SCAN predicts that Sn at the Sb position (Sn(Sb)) (site 1 of 2) in Al4GaAs3Sb2 in Cm (1 in 6) (remark: doubtful: it includes the strain energy of another functional's geometry) has a substitution energy of 1.23 eV.